{"formula": "platinum telluride (PtTe2)", "case": "free-standing 2D crystal", "xc": "HSEsol", "ionisation energy [eV]": 5.23}
{"formula": "SnSSe", "case": "free-standing 2D crystal", "xc": "LDA", "ionisation energy [eV]": 6.19}
{"formula": "HfPtSSe3", "case": "sheet", "xc": "HSE06@PBE", "remark": "doubtful", "ionisation energy [eV]": 5.88}
{"formula": "BiSb3Te6", "case": "free-standing 2D crystal, +3% biaxial strain in its plane", "xc": "LAK", "remark": "doubtful: the k-points may have missed a band edge, or a crossing of bands", "ionisation energy [eV]": 5.17}